Computed values

FeCo2NiB4 (space group Pm), Al substituting for Fe, 1 in 4; r²SCAN; unit-cell edge length a 3.901 angstrom; cell length b 2.996 angstrom; unit-cell parameter c 5.322 angstrom; ⟨d$_{NN}$⟩ (dopant site, 7-fold coordination) 2.212 angstrom; ΔV/V (per-atom volumes) 1.839 %
LaGa$_6$ (space group P4/nbm), indium on the gallium site (In$_{Ga}$) (5-fold site), 1 in 24; r²SCAN; unit-cell edge length a 6.108 angstrom; unit-cell parameter c 7.716 angstrom; ⟨d$_{NN}$⟩ (dopant site, 5-fold coordination) 2.743 angstrom; ΔV/V (per-atom volumes) 1.084 %
BaMgF$_4$, slab cut parallel to the (010) plane, about 7 Å thick; GGA-PBEsol; unit-cell edge length a 4.144 angstrom; cell length b 5.718 angstrom; nearest-neighbor distance averaged over all atoms 2.074 angstrom; vertical distance between the top and bottom atoms 5.221 angstrom
In$_5$Ga$_2$P$_5$As$_2$ (space group Cm); r²SCAN; unit-cell edge length a 7.147 angstrom; cell length b 4.126 angstrom; unit-cell parameter c 23.76 angstrom